Computed values

crystal	symmetry	case	theory	energy relative to the unstrained cell [meV/atom]	uniaxial stress, positive in tension [GPa]
orthorhombic Ti3Mo5N8	Pmm2	+3% uniaxial deformation along [001], cell otherwise fixed	PET-MAD-S 1.6 (machine-learned potential)	10.62	11.36